Computed values

## Pd2MgNiO4 (#12)
DFT-PBEsol results
remark: doubtful: it includes the strain energy of another functional's geometry
formation enthalpy: -1.1 eV atom⁻¹

## CaCu2Si2 (I4/mmm), at 2 GPa
DFT-PBEsol results
theoretical band gap E_g: 0.0 eV